Calculated properties

| Crystal | Symmetry | Case | Theory | Remark | ΔE_f [eV] |
|---|---|---|---|---|---|
| Zr2CSe | R-3m | neutral C vacancy, 28-atom cell, from the pure elements | DFT-PBE | doubtful: it includes the strain energy of another functional's geometry | 3.12 |
| Ga3AlP4 | Pmm2 | neutral Al antisite on the Ga site (site 2 of 2), 32-atom cell, from the pure elements | revPBE | doubtful: it includes the strain energy of another functional's geometry | -0.45 |
| HfSnSSe3 | P3m1 | neutral Se antisite on the Sn site, 24-atom cell, from the pure elements | DFT-PBE | doubtful: it includes the strain energy of another functional's geometry | 1.47 |
| Al4TeSeS2 | - | neutral Te vacancy in a sheet, 32-atom cell, from the pure elements | DFT-r2SCAN | - | 2.28 |